DFT results

| compound | space group | method | result | observed |
|---|---|---|---|---|
| Ti₃Ba₄O₁₀ | Fmm2 | hybrid DFT (HSE06) | theoretical direct gap Eg^dir 3.90 eV | - |
| Cs₂GeTe₄ | P2₁/c | HSEsol | theoretical direct gap Eg^dir 2.08 eV; density 4.72 g/cm³ | Cs2GeTe4 (orthorhombic): density = 5.06 g/cm³ (single crystal, X-ray density from lattice parameters) |
| BeCa₂Si₂O₇ | P4̄2₁m | hybrid DFT (HSE06) | theoretical direct gap Eg^dir 7.16 eV | - |
| PbGaO₄B | Pnma | r2SCANh | theoretical direct gap Eg^dir 4.47 eV | - |